DFT results

With TPSS, we obtain for Ni replacing Al (Ni_Al) (6-fold site) in Al₂SiO₅ (#58) (substituted fraction x = 1/8) (remark: doubtful: it includes the strain energy of another functional's geometry) a ΔE_sub of 6.26 eV.